Relaxed structures from a DFT study of an As dangling bond (backed by two Ga and one In) near the interface of Al2O3 on In0.5Ga0.5As(110)

They can include metastable forms and reference structures, such as a clean host or a free molecule. Learned potentials proposed many of the starting structures, and made any amorphous part.

A reaction's end (Al60As54Ga30H5In24O90, charge +1), relaxed in r2SCAN:
263
Lattice="11.849 0 0 0 12.4576 0 0.4713 -0.3127 30.4117" pbc="T T T"
As 1.608 4.11 0.158
As 1.59 8.215 0.2
As 7.34 8.279 0.171
As 1.586 12.401 0.332
As 7.806 4.168 0.443
Ga 3.052 6.17 0.498
Ga 9.06 1.925 0.641
Ga 8.885 6.482 0.659
Ga 8.918 10.057 0.712
As 7.707 12.301 0.796
Ga 2.699 2.065 0.873
Ga 2.686 10.276 0.861
H 8.507 12.312 2.083
In 0.177 4.111 2.366
In 0.24 8.203 2.447
In 6.083 4.144 2.49
In 6.03 8.188 2.455
In 0.125 12.334 2.515
As 4.413 2.095 2.624
As 4.398 6.142 2.592
As 10.401 6.189 2.576
As 4.371 10.229 2.641
As 10.447 2.012 2.656
As 10.403 10.221 2.655
In 5.806 12.377 2.679
As 1.649 4.079 4.588
As 7.613 4.061 4.634
Ga 8.987 6.142 4.642
As 1.701 8.18 4.635
As 7.582 8.196 4.597
As 1.685 12.358 4.648
Ga 3.021 2.014 4.695
Ga 8.953 1.974 4.668
Ga 3.085 6.113 4.67
Ga 3.029 10.267 4.723
Ga 8.945 10.267 4.662
As 7.555 12.356 4.672
In 6.019 4.029 6.732
In 11.906 4.034 6.675
As 10.309 6.11 6.737
In 6.006 8.17 6.7
In 11.909 8.181 6.674
As 10.313 10.267 6.722
In 11.919 12.341 6.711
As 4.389 1.971 6.765
As 10.309 1.953 6.756
As 4.407 6.095 6.753
As 4.411 10.256 6.77
In 5.988 12.35 6.772
Ga 2.997 1.948 8.822
Ga 8.955 1.934 8.849
As 1.625 4.012 8.791
As 7.585 4.006 8.849
Ga 3.009 6.076 8.79
Ga 8.954 6.082 8.82
As 1.645 8.16 8.767
As 7.591 8.162 8.798
Ga 3.014 10.231 8.812
Ga 8.954 10.241 8.787
As 1.649 12.318 8.809
As 7.59 12.32 8.845
As 4.385 6.057 10.843
As 10.308 10.224 10.849
As 4.352 1.927 10.904
In 5.982 3.971 10.941
In 11.906 3.98 10.904
As 10.299 6.054 10.91
In 5.984 8.129 10.874
In 11.908 8.128 10.852
As 4.39 10.212 10.867
In 5.949 12.318 10.898
In 11.921 12.298 10.906
As 10.297 1.909 10.955
Ga 8.843 10.216 12.843
Ga 3.077 6.007 12.921
As 1.678 8.095 12.909
Ga 3.062 10.166 12.946
Ga 3.06 1.897 13.025
Ga 8.891 1.9 13.031
As 1.676 3.956 12.979
Ga 8.892 5.999 12.964
As 7.551 8.099 12.972
As 1.704 12.26 12.973
As 7.497 12.298 13.006
As 7.5 3.96 13.092
In 11.757 8.078 14.849
As 10.234 10.201 14.819
As 4.387 5.988 15.009
As 10.253 5.958 15.015
As 4.408 10.136 15.028
In 11.853 12.229 14.964
As 4.42 1.931 15.15
As 10.362 1.88 15.076
In 11.961 3.977 15.091
In 5.991 8.05 15.093
In 5.99 12.255 15.233
In 6.1 3.926 15.371
Ga 2.574 6.325 16.651
Ga 2.697 9.94 16.789
Ga 8.942 10.035 16.91
As 7.954 -0.173 16.997
Ga 2.812 1.981 17.035
As 1.657 12.236 16.979
Ga 8.955 5.801 17.136
As 1.049 8.168 17.093
As 7.581 7.921 17.21
As 1.493 4.177 17.304
Ga 9.587 1.976 17.469
As 7.682 3.749 17.53
H 3.478 9.544 18.186
O 3.518 6.706 18.257
O 10.374 10.069 18.256
O 10.893 2.947 18.526
O 3.401 1.521 18.89
O 10.011 5.596 18.901
O 10.434 0.615 18.991
O 4.907 4.167 18.999
Al 11.432 4.567 19.185
Al 11.007 11.462 19.155
Al 2.138 0.206 19.32
Al 3.793 5.419 19.414
Al 3.879 8.044 19.373
O 5.28 9.161 19.53
Al 7.089 8.528 19.62
O 8.091 9.98 19.623
H 8.503 3.017 19.738
Al 9.803 9.202 19.72
O 0.795 11.273 19.771
O 8.832 7.772 19.888
O 6.313 11.715 19.939
Al 11.214 1.916 19.999
Al 4.051 2.799 19.965
Al 6.356 4.089 20.034
O 2.776 4.181 20.222
O 3.256 11.334 20.174
O 1.135 1.428 20.282
O 5.92 2.376 20.274
Al 9.018 6.131 20.271
O 2.307 8.444 20.283
Al 4.941 10.718 20.312
O 0.713 5.778 20.362
O 4.554 6.697 20.402
H 8.614 3.08 20.478
O 7.354 5.523 20.465
Al 1.926 10.175 20.514
O 11.343 8.648 20.637
Al 6.347 0.789 20.718
O 10.104 10.844 20.732
O 11.071 3.692 20.813
Al 8.152 11.274 20.754
Al 0.83 7.479 20.86
O 8.073 0.599 21.1
O 6.742 8.016 21.363
Al 1.648 4.677 21.486
Al 5.945 6.373 21.491
O 3.591 2.205 21.643
O 10.696 1.243 21.677
O 5.421 4.564 21.706
Al 1.907 1.857 21.805
O 9.85 6.002 21.884
Al 11.236 10.04 21.947
O 5.304 0.482 22.046
O 1.246 10.041 22.139
O 5.043 10.278 22.066
Al 9.042 1.466 22.244
Al 10.255 4.279 22.278
O 7.794 10.549 22.366
Al 6.496 9.306 22.52
O 1.197 3.261 22.551
O 8.818 3.199 22.657
O 2.645 5.513 22.669
O 0.606 7.139 22.675
O 1.46 0.562 22.955
Al 4.87 2.04 22.965
Al 10.672 7.225 23.002
Al 11.513 0.491 23.056
O 5.234 6.624 23.095
O 10.464 8.955 23.141
Al 4.362 5.063 23.195
Al 4.804 11.679 23.218
O 11.078 11.31 23.28
O 8.979 0.489 23.716
O 11.192 4.472 23.737
Al 2.014 9.721 23.699
O 2.94 8.24 23.787
O 6.495 2.025 23.878
Al 2.012 6.68 23.897
Al 7.993 11.437 23.936
O 4.325 3.489 23.995
O 4.133 0.796 24.12
Al 7.641 3.358 24.124
O 6.176 8.774 24.144
O 3.26 10.95 24.116
O 6.296 11.744 24.177
Al 0.514 3.063 24.316
Al 4.576 7.675 24.35
O 11.222 1.627 24.366
Al 2.396 0.635 24.477
O 6.978 4.819 24.648
O 10.181 6.801 24.632
Al 10.754 10.094 24.574
O 3.632 6.089 24.87
O 0.736 9.736 24.89
O 8.898 10.317 24.935
O 2.114 2.306 24.959
Al 9.548 1.334 25.238
Al 6.039 0.722 25.267
Al 11.284 5.413 25.277
O 8.861 2.972 25.365
O 0.956 6.468 25.384
Al 3.744 2.885 25.55
O 12.129 3.905 25.874
Al 6.588 8.57 25.869
Al 3.368 11.08 25.95
O 2.101 -0.14 26.024
O 7.753 0.524 25.959
O 7.566 7.08 26.062
O 4.855 8.229 26.079
Al 9.315 7.103 26.161
O 5.034 1.864 26.32
Al 6.892 5.379 26.278
O 10.808 10.376 26.348
O 4.966 11.546 26.298
Al 3.821 5.687 26.603
O 3.032 4.064 26.722
Al 0.687 10.004 26.749
O 10.24 5.717 26.767
O 2.557 9.769 26.802
Al 9.019 10.159 26.77
O 10.131 1.469 26.889
O 7.169 9.884 26.894
O 5.408 5.505 27.058
Al 1.225 6.885 27.138
Al 9.021 3.113 27.163
Al 1.368 3.733 27.262
O 9.486 8.438 27.296
O 2.943 7.028 27.421
O 7.766 4.374 27.484
Al 3.785 8.623 27.473
O 12.186 8.341 27.582
Al 7.952 0.398 27.725
Al 5.793 10.795 27.676
Al 1.79 0.38 27.785
O 0.979 2.032 27.814
O 0.526 11.522 27.945
O 0.786 5.34 27.956
O 9.111 11.521 27.973
Al 4.977 1.268 28.074
O 6.311 -0.062 28.293
O 3.41 0.605 28.276
Al 11.123 1.915 28.256
O 8.07 2.049 28.27
O 10.437 3.567 28.327
Al 10.898 5.27 28.356
O 4.779 9.63 28.451
Al 10.704 8.308 28.628
Al 6.968 3.378 28.837
Al 10.756 11.535 28.79
O 5.445 2.637 29.003
O 10.531 6.658 29.364
O 10.715 0.764 29.517
O 10.603 9.866 29.505
H 4.6 5.864 29.77

A reaction's end (Al60As54Ga30H5In24O90, charge +1), relaxed in r2SCAN:
263
Lattice="11.849 0 0 0 12.4576 0 0.4713 -0.3127 30.4117" pbc="T T T"
As 1.654 4.156 0.097
As 7.332 8.273 0.146
As 1.606 8.273 0.151
As 1.629 0.027 0.283
As 7.797 4.158 0.419
Ga 3.077 6.238 0.451
Ga 8.867 6.468 0.646
Ga 9.038 1.911 0.651
Ga 8.909 10.026 0.721
Ga 2.772 2.137 0.83
Ga 2.722 10.336 0.773
As 7.701 12.291 0.785
H 8.515 12.301 2.063
In 0.203 4.168 2.306
In 0.252 8.263 2.404
In 6.027 8.255 2.428
In 6.088 4.213 2.469
As 4.404 6.21 2.55
As 10.42 6.239 2.526
In 0.14 12.401 2.456
As 10.467 2.073 2.614
As 4.437 2.164 2.606
As 4.381 10.306 2.571
As 10.424 10.281 2.623
In 5.821 -0.013 2.672
As 1.664 4.176 4.536
As 7.609 8.3 4.541
As 1.7 -0.001 4.585
As 7.582 0.006 4.644
Ga 8.976 2.082 4.629
As 7.639 4.168 4.585
Ga 3.093 6.213 4.625
Ga 9.012 6.246 4.587
As 1.716 8.28 4.584
Ga 8.967 10.373 4.633
Ga 3.03 2.113 4.663
Ga 3.042 10.369 4.65
In 11.934 4.169 6.632
In 6.022 8.311 6.634
In 11.933 8.326 6.631
In 6.016 0.033 6.745
In 11.939 0.027 6.652
As 4.411 2.105 6.724
As 10.335 2.093 6.703
In 6.029 4.168 6.665
As 4.426 6.234 6.694
As 10.346 6.248 6.66
As 4.437 10.399 6.679
As 10.338 10.408 6.683
As 1.678 0.039 8.742
As 1.662 4.187 8.744
Ga 3.034 6.261 8.732
Ga 8.975 6.264 8.713
As 1.678 8.345 8.716
As 7.616 8.339 8.72
Ga 3.044 10.42 8.712
Ga 8.97 10.425 8.741
As 7.613 0.048 8.818
Ga 3.031 2.123 8.787
Ga 8.976 2.119 8.787
As 7.614 4.187 8.758
As 4.433 10.443 10.746
In 11.926 0.066 10.816
In 6.009 4.192 10.831
As 4.407 6.267 10.784
As 10.364 6.273 10.761
In 5.998 8.345 10.78
In 11.937 8.377 10.799
As 10.322 10.441 10.805
In 5.996 0.079 10.885
As 4.389 2.137 10.881
As 10.32 2.133 10.889
In 11.947 4.181 10.855
Ga 3.037 6.304 12.824
Ga 8.965 6.285 12.775
Ga 3.095 10.481 12.793
Ga 8.89 10.452 12.815
As 1.701 0.074 12.886
As 7.587 4.215 12.939
As 7.571 8.338 12.879
As 1.717 8.408 12.852
As 7.554 0.08 13.001
Ga 3.082 2.144 12.997
Ga 8.935 2.121 12.966
As 1.694 4.216 12.958
In 11.824 0.056 14.838
As 10.431 6.344 14.778
As 10.246 10.443 14.836
As 4.497 10.591 14.807
As 4.31 6.3 14.919
In 5.86 8.406 14.887
In 11.952 8.496 14.91
In 5.963 4.266 15.016
As 4.453 2.134 15.147
As 10.339 2.182 15.087
In 11.968 4.196 15.061
In 6.237 0.137 15.306
Ga 8.623 6.482 16.33
Ga 2.6 6.494 16.689
Ga 3.016 10.372 16.714
As 1.578 -0.045 16.92
Ga 8.903 10.429 16.89
Ga 2.809 2.045 17.017
As 7.402 8.421 17.038
As 7.648 4.408 17.096
As 1.382 8.533 17.138
As 1.494 4.283 17.319
As 7.795 0.109 17.508
Ga 9.832 1.548 17.473
H 6.671 5.24 17.905
H 4.012 10.493 17.942
O 3.569 6.576 18.338
O 10.296 9.956 18.252
H 9.449 4.908 18.391
O 10.875 2.776 18.587
O 3.415 1.399 18.895
O 10.58 0.429 19.004
O 9.996 5.257 19.14
O 4.969 3.99 19.174
Al 11.013 11.25 19.201
Al 2.141 0.08 19.287
Al 11.556 4.351 19.256
Al 3.764 5.206 19.413
Al 3.855 7.774 19.591
Al 7.021 8.379 19.579
O 5.156 8.956 19.579
O 8.745 7.521 19.679
Al 9.736 9 19.664
O 8.07 9.763 19.736
O 0.824 11.099 19.701
Al 4.026 2.605 20.015
Al 11.256 1.739 20.058
O 6.301 11.477 20.078
O 1.166 1.26 20.338
O 2.749 3.999 20.259
O 3.222 11.21 20.26
O 5.964 2.218 20.422
Al 6.223 3.934 20.435
O 0.721 5.627 20.43
Al 8.936 5.989 20.386
O 2.29 8.293 20.355
Al 4.877 10.544 20.351
O 4.513 6.425 20.53
Al 1.903 10.043 20.544
O 7.324 5.304 20.6
O 11.252 8.441 20.646
O 10.097 10.687 20.741
Al 6.343 0.594 20.77
Al 8.126 11.113 20.79
O 11.159 3.506 20.882
Al 0.787 7.331 20.92
O 8.078 0.442 21.12
O 6.73 7.856 21.371
Al 1.659 4.509 21.562
Al 5.916 6.245 21.625
O 10.69 1.076 21.706
O 3.59 2.066 21.7
Al 1.912 1.684 21.872
O 5.415 4.421 21.942
O 9.836 5.862 21.93
Al 11.167 9.877 21.974
O 5.27 0.326 22.091
O 1.181 9.881 22.15
O 5.002 10.098 22.113
Al 9.033 1.319 22.259
Al 10.269 4.117 22.302
O 7.788 10.396 22.411
O 1.222 3.096 22.629
O 8.795 3.063 22.615
Al 6.483 9.164 22.55
O 2.627 5.375 22.744
O 0.579 7.01 22.721
O 1.445 0.396 23.017
Al 4.853 1.895 23.031
Al 11.495 0.336 23.103
Al 10.653 7.079 23.061
O 5.194 6.529 23.189
O 10.419 8.802 23.178
O 11.034 11.158 23.301
Al 4.78 11.522 23.257
Al 4.325 4.954 23.379
O 8.96 0.354 23.737
Al 1.972 9.598 23.725
O 11.184 4.326 23.773
O 2.901 8.115 23.833
O 6.482 1.89 23.9
Al 1.978 6.555 23.947
Al 7.976 11.3 23.97
Al 7.621 3.228 24.127
O 4.287 3.339 24.087
O 4.119 0.649 24.18
O 6.156 8.659 24.186
O 3.228 10.813 24.155
O 6.281 11.604 24.203
O 11.2 1.485 24.399
Al 0.51 2.909 24.381
Al 4.537 7.591 24.425
Al 2.379 0.478 24.544
O 6.958 4.697 24.638
Al 10.724 9.957 24.61
O 10.155 6.65 24.673
O 3.607 5.964 24.935
O 0.702 9.603 24.916
O 2.094 2.144 25.031
O 8.872 10.176 24.969
Al 6.014 0.57 25.308
Al 9.513 1.2 25.263
Al 11.265 5.266 25.324
O 8.846 2.85 25.362
O 0.925 6.341 25.42
Al 3.716 2.727 25.635
O 12.123 3.772 25.927
Al 6.574 8.455 25.911
O 7.746 0.393 25.98
Al 3.354 10.948 26.004
O 7.544 6.957 26.081
O 4.837 8.128 26.141
O 2.069 12.161 26.083
Al 9.292 6.973 26.201
Al 6.875 5.255 26.273
O 4.964 11.415 26.317
O 5.055 1.743 26.361
O 10.787 10.273 26.373
Al 3.795 5.549 26.672
O 3.011 3.93 26.786
O 10.205 5.579 26.802
O 2.536 9.633 26.838
Al 0.668 9.899 26.781
Al 9.001 10.043 26.804
O 10.103 1.361 26.909
O 7.153 9.765 26.939
O 5.396 5.368 27.066
Al 9.011 3.001 27.172
Al 1.2 6.778 27.169
Al 1.349 3.617 27.349
O 9.468 8.322 27.313
O 7.754 4.26 27.473
O 2.92 6.904 27.457
Al 3.756 8.505 27.547
O 12.158 8.233 27.594
Al 5.783 10.683 27.714
Al 7.949 0.291 27.752
Al 1.781 0.246 27.884
O 0.967 1.905 27.862
O 0.748 5.244 27.982
O 0.508 11.388 27.986
O 9.097 11.411 27.995
Al 4.994 1.161 28.111
O 3.433 0.489 28.243
O 6.309 -0.173 28.319
Al 11.107 1.796 28.273
O 8.044 1.95 28.281
O 10.425 3.448 28.348
Al 10.867 5.157 28.395
O 4.749 9.542 28.5
Al 10.686 8.213 28.649
Al 6.954 3.291 28.847
Al 10.738 11.433 28.814
O 5.435 2.536 29.046
O 10.515 6.567 29.376
O 10.702 0.655 29.529
O 10.592 9.769 29.517
H 4.627 5.938 29.721

A reaction's end (Al60As54Ga30H5In24O90, charge +1), relaxed in r2SCAN:
263
Lattice="11.849 0 0 0 12.4576 0 0.4713 -0.3127 30.4117" pbc="T T T"
As 1.608 4.109 0.156
As 1.593 8.205 0.202
As 7.332 8.28 0.175
As 1.586 12.389 0.328
As 7.801 4.165 0.436
Ga 3.056 6.162 0.496
Ga 9.058 1.921 0.631
Ga 8.877 6.48 0.654
Ga 8.911 10.057 0.712
Ga 2.703 2.057 0.848
Ga 2.7 10.267 0.838
As 7.705 12.3 0.8
H 8.51 12.315 2.084
In 0.181 4.112 2.361
In 0.242 8.203 2.442
In 6.087 4.143 2.481
In 6.033 8.191 2.458
In 0.134 12.331 2.51
As 10.452 2.011 2.646
As 4.414 2.098 2.612
As 4.402 6.145 2.592
As 10.402 6.19 2.57
As 4.376 10.233 2.634
As 10.404 10.223 2.653
In 5.809 12.382 2.679
As 1.656 4.086 4.583
As 7.622 4.067 4.623
Ga 8.996 6.146 4.634
As 1.707 8.188 4.63
As 7.591 8.203 4.596
As 1.693 12.365 4.644
Ga 3.029 2.019 4.685
Ga 8.965 1.979 4.657
Ga 3.091 6.118 4.666
Ga 3.037 10.272 4.713
Ga 8.954 10.273 4.661
As 7.563 12.363 4.669
As 10.322 1.965 6.747
In 6.029 4.04 6.716
In 11.92 4.045 6.671
As 4.418 6.109 6.747
As 10.322 6.123 6.729
In 6.018 8.182 6.696
In 11.922 8.193 6.67
As 10.324 10.281 6.722
In 11.933 12.352 6.708
As 4.399 1.984 6.758
As 4.423 10.27 6.76
In 6 12.363 6.769
Ga 8.972 1.949 8.84
Ga 3.014 1.962 8.819
As 1.641 4.029 8.786
As 7.6 4.023 8.827
Ga 3.026 6.093 8.786
Ga 8.971 6.097 8.812
As 1.661 8.179 8.762
As 7.606 8.178 8.792
Ga 3.033 10.247 8.805
Ga 8.968 10.257 8.788
As 1.666 12.333 8.804
As 7.604 12.338 8.84
As 4.403 6.084 10.839
In 11.927 8.159 10.847
As 10.319 1.932 10.942
As 4.369 1.95 10.903
In 5.999 3.994 10.913
In 11.926 4.003 10.9
As 10.322 6.082 10.899
In 6.006 8.151 10.87
As 4.415 10.238 10.857
As 10.321 10.249 10.852
In 5.971 12.344 10.899
In 11.939 12.317 10.901
Ga 3.085 6.043 12.912
As 1.698 8.136 12.901
Ga 3.096 10.197 12.94
Ga 8.866 10.245 12.855
As 7.521 -0.127 13.006
Ga 3.073 1.919 13.027
Ga 8.924 1.92 13.024
As 1.697 3.987 12.972
As 7.54 3.993 13.043
Ga 8.924 6.038 12.955
As 7.571 8.129 12.969
As 1.724 12.279 12.963
As 10.235 10.231 14.846
In 11.796 8.134 14.854
As 10.428 1.908 15.045
As 4.377 6.046 15.004
As 10.298 6.011 15.001
As 4.446 10.189 15.016
In 11.89 12.236 14.97
As 4.432 1.96 15.149
In 11.993 4.014 15.092
In 6.005 8.088 15.087
In 6.034 -0.152 15.242
In 6.07 3.98 15.252
Ga 2.579 6.385 16.672
Ga 2.765 10.011 16.808
Ga 8.923 10.048 16.93
As 1.715 -0.163 16.96
As 7.932 -0.158 17.078
Ga 2.855 2.036 17.07
Ga 8.99 5.871 17.106
As 1.091 8.251 17.096
As 7.555 7.937 17.227
As 7.814 3.734 17.267
As 1.504 4.221 17.316
Ga 9.68 1.843 17.437
H 3.537 9.677 18.191
O 3.536 6.748 18.276
O 10.33 10.032 18.283
O 10.892 2.922 18.512
O 3.435 1.563 18.906
O 4.903 4.182 18.892
O 9.977 5.555 18.898
O 10.478 0.586 18.956
Al 11.427 4.554 19.178
Al 10.986 11.416 19.181
Al 2.164 0.227 19.311
Al 6.587 3.981 19.374
Al 3.795 5.406 19.377
Al 3.884 7.995 19.485
O 5.254 9.131 19.606
Al 7.054 8.453 19.687
Al 9.753 9.156 19.745
O 8.045 9.915 19.689
O 0.796 11.257 19.729
H 8.947 3.076 19.776
O 8.791 7.704 19.89
Al 11.236 1.894 19.993
Al 4.129 2.849 19.992
O 6.303 11.721 19.956
O 6.02 2.417 20.089
H 8.458 2.682 20.178
O 2.804 4.193 20.216
O 3.249 11.355 20.2
O 1.151 1.421 20.275
Al 8.95 6.055 20.27
O 2.299 8.443 20.311
Al 4.931 10.725 20.329
O 7.287 5.35 20.371
O 0.707 5.771 20.374
O 4.544 6.608 20.442
Al 1.916 10.184 20.513
O 11.301 8.623 20.649
Al 6.374 0.84 20.663
O 10.077 10.827 20.737
O 11.073 3.673 20.793
Al 8.1 11.255 20.769
Al 0.802 7.471 20.882
O 8.094 0.592 21.07
O 6.708 7.894 21.406
Al 1.667 4.67 21.488
Al 5.892 6.146 21.544
O 3.608 2.217 21.625
O 10.704 1.215 21.656
Al 1.933 1.848 21.798
O 9.805 5.97 21.874
O 5.397 0.618 22.047
O 5.281 4.424 21.955
Al 11.201 10.027 21.959
O 1.21 10.047 22.127
O 5.046 10.332 22.087
Al 9.053 1.453 22.233
Al 10.265 4.26 22.264
O 7.75 10.521 22.379
O 1.206 3.245 22.54
Al 6.454 9.248 22.519
O 8.838 3.186 22.633
O 2.573 5.531 22.714
O 0.555 7.162 22.687
O 1.464 0.551 22.938
Al 11.524 0.481 23.046
Al 4.902 2.237 22.951
Al 10.617 7.217 22.996
O 5.177 6.622 23.124
O 10.419 8.953 23.152
Al 4.838 11.794 23.193
Al 4.265 5.083 23.322
O 11.054 11.308 23.282
O 8.95 0.484 23.706
O 11.2 4.47 23.722
Al 1.988 9.759 23.691
O 2.904 8.271 23.804
O 6.503 2.128 23.915
Al 1.95 6.715 23.915
Al 7.967 11.427 23.932
O 4.146 0.864 24.074
Al 7.692 3.421 24.099
O 4.257 3.517 24.129
O 3.208 11.027 24.098
O 6.135 8.786 24.164
O 6.291 11.814 24.204
O 11.202 1.622 24.342
Al 0.515 3.045 24.315
Al 4.538 7.685 24.368
Al 2.427 0.587 24.455
O 7.076 4.893 24.633
O 10.137 6.782 24.625
Al 10.727 10.098 24.583
O 3.564 6.11 24.902
O 0.712 9.754 24.888
O 8.872 10.327 24.949
O 2.075 2.25 24.983
Al 6.095 0.847 25.218
Al 9.536 1.335 25.227
Al 11.254 5.401 25.271
O 8.884 2.99 25.355
O 0.906 6.481 25.401
Al 3.687 2.826 25.615
O 12.11 3.9 25.869
Al 6.553 8.57 25.886
Al 3.332 11.041 25.946
O 2.1 -0.149 26.032
O 7.76 0.575 25.966
O 7.535 7.09 26.098
O 4.827 8.21 26.105
Al 9.284 7.094 26.16
O 5.02 1.822 26.343
Al 6.886 5.379 26.274
O 4.92 11.427 26.33
O 10.784 10.36 26.36
Al 3.785 5.66 26.619
O 2.994 4.038 26.765
O 10.21 5.708 26.767
O 2.522 9.735 26.808
Al 0.664 9.992 26.755
Al 8.992 10.145 26.781
O 10.128 1.465 26.88
O 7.152 9.865 26.924
O 5.382 5.452 27.022
Al 9.009 3.1 27.157
Al 1.2 6.877 27.151
Al 1.326 3.726 27.273
O 9.468 8.425 27.299
O 2.918 7.003 27.45
O 7.744 4.354 27.482
Al 3.759 8.604 27.498
O 12.164 8.333 27.599
Al 7.925 0.386 27.726
Al 5.759 10.752 27.706
Al 1.776 0.377 27.772
O 0.957 2.025 27.827
O 0.509 11.519 27.945
O 0.751 5.332 27.966
O 9.091 11.517 27.974
Al 4.967 1.232 28.087
O 6.292 -0.093 28.297
O 3.383 0.618 28.301
Al 11.102 1.905 28.255
O 8.068 2.034 28.281
O 10.418 3.557 28.33
Al 10.864 5.263 28.354
O 4.755 9.582 28.509
Al 10.679 8.301 28.63
Al 6.956 3.358 28.835
Al 10.738 11.529 28.78
O 5.441 2.601 29.02
O 10.507 6.651 29.37
O 10.698 0.756 29.519
O 10.585 9.861 29.506
H 4.609 5.859 29.772
